anisotropic Eliashberg theory in r2SCAN predicts that Sc2NbMo2C4H (space group R3m) (spin-orbit: if heavy) has a superconducting temperature by anisotropic Eliashberg theory in r2SCAN, with any correction for spin-orbit coupling of 9.1 K.